Computed values

Crystal  Symmetry  Functional  Energy relative to competing phases [meV atom⁻¹]
Mg4ZnO5  C2/m  DFT-r2SCAN  18
KLaMgTeO6  I-4  DFT-r2SCAN  -6